{"compound": "ordered Sn0.8Ge0.2Te0.8Se0.2", "space_group": "R3m", "method": "r2SCAN shifted to the HSE06 gap with spin–orbit coupling", "refractive index at long wavelengths": 6.51, "electronic permittivity": 42.4, "refractive index at 589 nm": 5.18, "birefringence at long wavelengths": 0.433, "birefringence at 589 nm": 0.598, "onset of direct absorption at 1 per μm [eV]": 0.30}
{"compound": "NbCoIr", "space_group": "P6_3/mmc", "method": "r²SCAN", "states at the Fermi level per eV per atom of its element (Nb 4d)": 0.40, "states at the Fermi level per eV per atom of its element (Co 3d)": 0.59, "states at the Fermi level per eV per atom of its element (Ir 5d)": 0.49}